Computed values

DFT (PBEsol) predicts that trigonal neodymium oxysulphide (Nd2O2S) (P-3m1) has a net magnetic moment of 1.2 μB/atom. HSE12 predicts that the (10-10) hexagonal MgFe2 surface (P63/mmc) (12.4 Å slab) has a net magnetic moment of 1.8 μB/atom. HSE06 hybrid DFT predicts that a (100)-oriented film of Fe2Pd8Ag (ca. 13 Å thick, in the ordered crystal's own setting, outermost Fe sites occupied by Ru) has a net magnetic moment of 0.8 μB/atom. r2SCAN-L gives orthorhombic CoPt2 (Cmcm) a net magnetic moment of 0.8 μB/atom.